Calculations on the (P$_{\mathrm{Si}}$ + Va$_{\mathrm{C}}$) complex in 4H-CSi (4H polytype, charge 0, spin 1/2, on the quasi-cubic site of C and the quasi-cubic site of Si, about Cs symmetry, nucleus: C with 1 P at 1.86 Å and 3 Si at 1.89 to 1.91 Å, 4.78 Å from the atom with the most spin) with PBEsol on HSE06 geometries yield a ¹³C isotropic hyperfine parameter a$_{iso}$ of 7.73 MHz, a ¹³C anisotropic hyperfine parameter b (A∥ = a + 2b) of 1.87 MHz and a Voronoi spin population of the atom of 0.019 electrons. With PBEsol on HSE06 geometries, we obtain for F on C's site in C (space group Fd-3m) (charge +2, spin 1/2, about C3v symmetry, nucleus: C with 4 C at 1.47 to 1.57 Å, 1.47 Å from the atom with the most spin, mean of 3 alike) a ¹³C isotropic hyperfine parameter a$_{iso}$ of -6.97 MHz, a ¹³C anisotropic hyperfine parameter b (A∥ = a + 2b) of 1.19 MHz and a Voronoi spin population of the atom of 0.004 electrons.